nitrogen vacancy (V_N) in the vicinity of the SiO2/GaN(1-100) interface, 0.5 Å into the GaN from interface 1, total charge +1, reaction: the N vacancy + H2 → 2 H on its cations
functional: HISS
remark: one path at one site in one model; may include a change elsewhere in the stack; not checked against measurements
back-reaction barrier, E_b,rev: 1.73 eV

Ge-terminated Si(001)-(2×1), clean apart from the reaction site, with Ge as the top atomic layer, reaction BH* → B* + H* (decomposition of an adsorbed fragment; the group's H moves to a surface Ge atom that is two bonds from its site) bridging the two atoms of one dimer (Ge and Ge), lateral cell area of 2.36 nm²
functional: RPBE//r2SCAN+rVV10
remark: r2SCAN+rVV10 missed its lab check on barriers; other bonds change too
reverse barrier height E_b,rev: 1.51 eV

N3≡Si• dangling bond near the Si3N4/Al0.25Ga0.75N polar-face interfaces, 5.1 Å into the amorphous Si3N4 from interface 2, the N face, (000-1), of Al0.25Ga0.75N against Si3N4, total charge 0, reaction: Si• + HF → Si-F + H
functional: LC-ωPBE
remark: one path at one site in one model; a higher saddle may be missing; more than one step, with one saddle converged; not checked against measurements
back-reaction barrier, E_b,rev: 0.87 eV

O-vacancy defect near the interface between Si4O5N2 and Si(001), 4.7 Å into the amorphous Si4O5N2 from interface 1, total charge 0, reaction: among the atoms of Si-Si + a free H atom, a step that forms Si-H
functional: r2SCAN+rVV10
remark: one path at one site in one model; a more direct path may be much lower; a doubtful saddle; no saddle lies above both ends; more than one step, with one saddle converged; not checked against measurements
back-reaction barrier, E_b,rev: 2.95 eV